According to r²SCAN, Co4Ni4PtAl [No. 65] has a D_calc of 10.11 g/cc, an E_coh per atom of 4.89 eV atom⁻¹ and a DOS at the Fermi level of 0.65 per eV per atom. According to r²SCAN, Hf2TiN [No. 71] has a D_calc of 10.72 g/cc, an energy above the convex hull of competing phases of 60 meV per atom, an E_coh per atom of 6.57 eV atom⁻¹ and a DOS at the Fermi level of 0.45 per eV per atom. According to r²SCAN, Ag2Hg2SiSeS4 [No. 4] (no spin) has a D_calc of 5.98 g/cc and an E_coh per atom of 2.92 eV atom⁻¹. At the r²SCAN level, LaMgAlSiN4 [No. 82] shows a D_calc of 4.65 g/cc, an energy above the convex hull of competing phases of 116 meV per atom and an E_coh per atom of 5.50 eV atom⁻¹. According to r2SCAN+rVV10, Cs2Sn2WN4 [No. 148] has a D_calc of 5.54 g/cc, an energy above the convex hull of competing phases of 107 meV per atom and an E_coh per atom of 4.37 eV atom⁻¹. According to r²SCAN, ThW6S8 [No. 148] has a D_calc of 9.58 g/cc, an energy above the convex hull of competing phases of 147 meV per atom and an E_coh per atom of 6.02 eV atom⁻¹. Experimentally, CaAl2O4 (monoclinic, P21/c) has a density of 2982 kg/m³. According to r²SCAN, monocalcium aluminate [No. 166] has a D_calc of 3.34 g/cc, an energy above the convex hull of competing phases of 198 meV per atom and an E_coh per atom of 6.08 eV atom⁻¹. According to r²SCAN, Y5Ni2 [No. 15] has a D_calc of 5.20 g/cc, an energy above the convex hull of competing phases of 6 meV per atom, an E_coh per atom of 4.50 eV atom⁻¹ and a DOS at the Fermi level of 1.12 per eV per atom. At the r²SCAN level, La12BiCuMg5Pt5O36 [P-1] shows a D_calc of 7.86 g/cc, an energy above the convex hull of competing phases of 27 meV per atom and an E_coh per atom of 5.87 eV atom⁻¹. According to r²SCAN, LiAl3SiB2O10 [Pc] has a D_calc of 3.69 g/cc, an energy above the convex hull of competing phases of 21 meV per atom and an E_coh per atom of 6.38 eV atom⁻¹. At the r²SCAN level, Sc2CuAgSn2 [P-4m2] shows a D_calc of 6.49 g/cc, an E_coh per atom of 4.09 eV atom⁻¹ and a DOS at the Fermi level of 0.134 per eV per atom. According to r2SCAN+rVV10, NaSr5Ni6Ir2Zn2Si2 [P-3m1] has a D_calc of 5.67 g/cc, an energy above the convex hull of competing phases of 51 meV per atom, an E_coh per atom of 4.10 eV atom⁻¹ and a DOS at the Fermi level of 0.57 per eV per atom.